In3O2F5 [Pnma]
functional: r2SCAN meta-GGA
rms displacement at 298 K (F, a): 0.098 Å
rms displacement at 298 K (F, b): 0.099 Å
rms displacement at 298 K (F, c): 0.095 Å

monoclinic Co2O5P [C2/c]
functional: r2SCAN+U
rms displacement at 298 K (O, a): 0.080 Å
rms displacement at 298 K (O, b): 0.078 Å
rms displacement at 298 K (O, c): 0.088 Å

LiScO2 [I41/amd]
functional: r2SCAN meta-GGA
rms displacement at 298 K (Li, c): 0.217 Å
rms displacement at 298 K (Li, perpendicular to c): 0.102 Å
rms displacement at 298 K (Sc, c): 0.065 Å
rms displacement at 298 K (Sc, perpendicular to c): 0.062 Å
rms displacement at 298 K (O, c): 0.084 Å
rms displacement at 298 K (O, perpendicular to c): 0.072 Å

rhombohedral B6CdO18SnSr6 [R-3]
functional: r2SCAN meta-GGA
rms displacement at 298 K (Sr, c): 0.086 Å
rms displacement at 298 K (Sr, perpendicular to c): 0.091 Å
rms displacement at 298 K (Cd, c): 0.078 Å
rms displacement at 298 K (Cd, perpendicular to c): 0.086 Å
rms displacement at 298 K (Sn, c): 0.062 Å
rms displacement at 298 K (Sn, perpendicular to c): 0.067 Å

orthorhombic Ba2BiO6V [Cmc21]
functional: r2SCAN meta-GGA
rms displacement at 298 K (Ba, a): 0.114 Å
rms displacement at 298 K (Ba, b): 0.132 Å
rms displacement at 298 K (Ba, c): 0.110 Å
rms displacement at 298 K (Bi, a): 0.110 Å
rms displacement at 298 K (Bi, b): 0.103 Å
rms displacement at 298 K (Bi, c): 0.091 Å

tetragonal H5MnRb2 [P4/mmm]
functional: r2SCAN meta-GGA
rms displacement at 298 K (Rb, c): 0.135 Å
rms displacement at 298 K (Rb, perpendicular to c): 0.180 Å
rms displacement at 298 K (Mn, c): 0.116 Å
rms displacement at 298 K (Mn, perpendicular to c): 0.123 Å
rms displacement at 298 K (H, c): 0.191 Å
rms displacement at 298 K (H, perpendicular to c): 0.191 Å

hexagonal AlCa3Na3P4 [P63mc]
functional: r2SCAN meta-GGA
rms displacement at 298 K (P, c): 0.099 Å
rms displacement at 298 K (P, perpendicular to c): 0.099 Å

orthorhombic AlGeO5Y [Pbam]
functional: r2SCAN meta-GGA
rms displacement at 298 K (Ge, a): 0.051 Å
rms displacement at 298 K (Ge, b): 0.052 Å
rms displacement at 298 K (Ge, c): 0.052 Å
rms displacement at 298 K (O, a): 0.072 Å
rms displacement at 298 K (O, b): 0.069 Å
rms displacement at 298 K (O, c): 0.062 Å

rhombohedral CoFeLa2O6 [R-3]
functional: r2SCAN+U
rms displacement at 298 K (O, c): 0.093 Å
rms displacement at 298 K (O, perpendicular to c): 0.083 Å

monazite-type lanthanum arsenate [P21/c]
functional: r2SCAN meta-GGA
rms displacement at 298 K (La, a): 0.078 Å
rms displacement at 298 K (La, b): 0.072 Å
rms displacement at 298 K (La, c): 0.074 Å
rms displacement at 298 K (As, a): 0.066 Å
rms displacement at 298 K (As, b): 0.070 Å
rms displacement at 298 K (As, c): 0.070 Å

monoclinic Ba6S5Se [C2/m]
functional: r2SCAN+rVV10
rms displacement at 298 K (S, a): 0.107 Å
rms displacement at 298 K (S, b): 0.107 Å
rms displacement at 298 K (S, c): 0.107 Å

monoclinic K2S2SeTh [C2/m]
functional: r2SCAN+rVV10
rms displacement at 298 K (Se, a): 0.110 Å
rms displacement at 298 K (Se, b): 0.099 Å
rms displacement at 298 K (Se, c): 0.108 Å
rms displacement at 298 K (S, a): 0.105 Å
rms displacement at 298 K (S, b): 0.111 Å
rms displacement at 298 K (S, c): 0.107 Å

LuO3Ti perovskite
functional: r2SCAN+U
rms displacement at 298 K (O, a): 0.077 Å
rms displacement at 298 K (O, b): 0.085 Å
rms displacement at 298 K (O, c): 0.077 Å

orthorhombic CuH3O7STb [Pnma]
functional: r2SCAN meta-GGA
rms displacement at 298 K (O, a): 0.118 Å
rms displacement at 298 K (O, b): 0.123 Å
rms displacement at 298 K (O, c): 0.112 Å

orthorhombic ordered Mg0.5Zn0.5O [Pmc21]
functional: r2SCAN meta-GGA
rms displacement at 298 K (O, a): 0.080 Å
rms displacement at 298 K (O, b): 0.079 Å
rms displacement at 298 K (O, c): 0.083 Å

monoclinic CdCl2OPb [P21/c]
functional: r2SCAN meta-GGA
rms displacement at 298 K (O, a): 0.124 Å
rms displacement at 298 K (O, b): 0.125 Å
rms displacement at 298 K (O, c): 0.106 Å
rms displacement at 298 K (Cl, a): 0.147 Å
rms displacement at 298 K (Cl, b): 0.155 Å
rms displacement at 298 K (Cl, c): 0.149 Å

melilite-type Be2Nd2O7Si
functional: r2SCAN meta-GGA
rms displacement at 298 K (Nd, c): 0.066 Å
rms displacement at 298 K (Nd, perpendicular to c): 0.058 Å
rms displacement at 298 K (Be, c): 0.067 Å
rms displacement at 298 K (Be, perpendicular to c): 0.074 Å
rms displacement at 298 K (Si, c): 0.058 Å
rms displacement at 298 K (Si, perpendicular to c): 0.055 Å

orthorhombic BaCuLaSe3 [Pnma]
functional: r2SCAN+rVV10
rms displacement at 298 K (Ba, a): 0.123 Å
rms displacement at 298 K (Ba, b): 0.090 Å
rms displacement at 298 K (Ba, c): 0.104 Å
rms displacement at 298 K (La, a): 0.086 Å
rms displacement at 298 K (La, b): 0.082 Å
rms displacement at 298 K (La, c): 0.106 Å

baghdadite (Ca3O9Si2Zr)
functional: r2SCAN meta-GGA
rms displacement at 298 K (Si, a): 0.065 Å
rms displacement at 298 K (Si, b): 0.068 Å
rms displacement at 298 K (Si, c): 0.067 Å
rms displacement at 298 K (O, a): 0.094 Å
rms displacement at 298 K (O, b): 0.102 Å
rms displacement at 298 K (O, c): 0.089 Å

Ba2ZnSbN [P21/m]
functional: r2SCAN+rVV10
rms displacement at 298 K (Ba, a): 0.101 Å
rms displacement at 298 K (Ba, b): 0.106 Å
rms displacement at 298 K (Ba, c): 0.103 Å
rms displacement at 298 K (Zn, a): 0.094 Å
rms displacement at 298 K (Zn, b): 0.099 Å
rms displacement at 298 K (Zn, c): 0.117 Å

hexagonal AgCoS2 [P63/mmc]
functional: r2SCAN meta-GGA
rms displacement at 298 K (Ag, c): 0.068 Å
rms displacement at 298 K (Ag, perpendicular to c): 0.182 Å
rms displacement at 298 K (Co, c): 0.061 Å
rms displacement at 298 K (Co, perpendicular to c): 0.067 Å
rms displacement at 298 K (S, c): 0.064 Å
rms displacement at 298 K (S, perpendicular to c): 0.075 Å

monoclinic Ag3Ca2O6Ta [C2/m]
functional: r2SCAN meta-GGA
rms displacement at 298 K (Ta, a): 0.068 Å
rms displacement at 298 K (Ta, b): 0.070 Å
rms displacement at 298 K (Ta, c): 0.073 Å
rms displacement at 298 K (O, a): 0.092 Å
rms displacement at 298 K (O, b): 0.092 Å
rms displacement at 298 K (O, c): 0.083 Å

CuAuF5 [C2/c]
functional: r2SCAN+rVV10
rms displacement at 298 K (F, a): 0.162 Å
rms displacement at 298 K (F, b): 0.140 Å
rms displacement at 298 K (F, c): 0.137 Å

tetragonal Ag2AlScTe4 [I-4]
functional: r2SCAN+rVV10
rms displacement at 298 K (Ag, c): 0.204 Å
rms displacement at 298 K (Ag, perpendicular to c): 0.203 Å
rms displacement at 298 K (Sc, c): 0.135 Å
rms displacement at 298 K (Sc, perpendicular to c): 0.150 Å
rms displacement at 298 K (Al, c): 0.141 Å
rms displacement at 298 K (Al, perpendicular to c): 0.140 Å

monoclinic MnNiS4 [C2/m]
functional: r2SCAN+rVV10
rms displacement at 298 K (S, a): 0.103 Å
rms displacement at 298 K (S, b): 0.084 Å
rms displacement at 298 K (S, c): 0.087 Å

hexagonal indium monosulfide [P63/mmc]
functional: r2SCAN+rVV10
rms displacement at 298 K (In, c): 0.131 Å
rms displacement at 298 K (In, perpendicular to c): 0.110 Å
rms displacement at 298 K (S, c): 0.127 Å
rms displacement at 298 K (S, perpendicular to c): 0.107 Å

monoclinic K2Na3O10P3 [C2/c]
functional: r2SCAN meta-GGA
rms displacement at 298 K (K, a): 0.112 Å
rms displacement at 298 K (K, b): 0.109 Å
rms displacement at 298 K (K, c): 0.176 Å
rms displacement at 298 K (Na, a): 0.132 Å
rms displacement at 298 K (Na, b): 0.126 Å
rms displacement at 298 K (Na, c): 0.123 Å

Ba2Hf3S8 [C2/m]
functional: r2SCAN+rVV10
rms displacement at 298 K (S, a): 0.109 Å
rms displacement at 298 K (S, b): 0.109 Å
rms displacement at 298 K (S, c): 0.113 Å

BaTi2O5 [Pnma]
functional: r2SCAN meta-GGA
rms displacement at 298 K (O, a): 0.095 Å
rms displacement at 298 K (O, b): 0.085 Å
rms displacement at 298 K (O, c): 0.086 Å

Cu2MgSnTe4 [P-42m]
functional: r2SCAN+rVV10
rms displacement at 298 K (Te, c): 0.113 Å
rms displacement at 298 K (Te, perpendicular to c): 0.117 Å

triclinic Ba3O11Te4 [P-1]
functional: r2SCAN meta-GGA
rms displacement at 298 K (O, a): 0.145 Å
rms displacement at 298 K (O, b): 0.144 Å
rms displacement at 298 K (O, c): 0.148 Å

triclinic barium hexafluoroantimonate [P-1]
functional: r2SCAN+rVV10
rms displacement at 298 K (F, a): 0.138 Å
rms displacement at 298 K (F, b): 0.135 Å
rms displacement at 298 K (F, c): 0.137 Å